{"compound": "PdIrCo4Pt2", "space_group": "P2/m", "method": "DFT (PBEsol)", "net spin moment [μB per atom]": 1.1}
{"compound": "NiPtFe2", "space_group": "P2/m, monoclinic", "method": "SCAN", "net spin moment [μB per atom]": 1.7}
{"compound": "Ni3Co4Fe7", "space_group": "P4/mmm, tetragonal", "method": "DFT (r2SCAN)", "net spin moment [μB per atom]": 2.2}
{"compound": "FeCoO4", "system": "sheet", "method": "DFT (LDA)", "net spin moment [μB per atom]": 0.5}
{"compound": "Au2Ti", "space_group": "I4/mmm, tetragonal", "system": "(001) plane strained biaxially by -0.8%", "method": "DFT (PBEsol)", "net spin moment [μB per atom]": 0.1}
{"compound": "Fe2ScY4Mg", "space_group": "R-3m, rhombohedral", "method": "DFT (LDA)", "net spin moment [μB per atom]": 0.2}
{"compound": "WMo2ReS8", "space_group": "P3m1", "method": "optB88-vdW", "net spin moment [μB per atom]": 0.0}
{"compound": "VZrN2", "space_group": "Pmm2, orthorhombic", "method": "DFT (PBE)", "net spin moment [μB per atom]": 0.2}
{"compound": "AgNi", "space_group": "P4/mmm, tetragonal", "method": "RPBE", "net spin moment [μB per atom]": 0.2}
{"compound": "NbHf2TiO8", "space_group": "P2, monoclinic", "system": "-1.5% axial strain in the [010] direction", "method": "DFT (PBEsol)", "net spin moment [μB per atom]": 0.1}
{"compound": "NiLa2S4", "space_group": "I4/mmm, tetragonal", "method": "DFT (PBE)", "net spin moment [μB per atom]": 0.1}
{"compound": "NbTiO4", "space_group": "I-4m2, tetragonal", "system": "(001) plane strained biaxially by +3.6%", "method": "RPBE", "net spin moment [μB per atom]": 0.1}
{"compound": "weberite-type AlNiNa2F7", "method": "PBE+U", "net spin moment [μB per atom]": 0.0, "observed": "saturation moment per atom 0.00755 μB (spontaneous moment, extrapolated to 0 K, magnetisation)"}
{"compound": "Zn3Mn2VTi2", "space_group": "Amm2, orthorhombic", "method": "DFT (PBEsol)", "remark": "doubtful", "net spin moment [μB per atom]": 0.4}
{"compound": "AlNiCoNb", "space_group": "P4mm, tetragonal", "method": "DFT (r2SCAN)", "net spin moment [μB per atom]": 0.1}
{"compound": "Cd2FeO6", "system": "sheet", "method": "hybrid DFT (HSE06)", "net spin moment [μB per atom]": 0.0}